Calculated properties

Compound  Symmetry  System  Theory  Result
normal spinel Mg2SnO4  Fd-3m  element: O  GIPAW in r2SCAN-L, on the structure from r2SCAN  site-averaged isotropic shift δ_iso of ¹⁷O 65 ppm; largest ¹⁷O CSA span 47 ppm
Be2Ge3O8  C2/m  -  r²SCAN  theoretical density 5.29 g/cm^3; atomisation energy per atom 5.39 eV/atom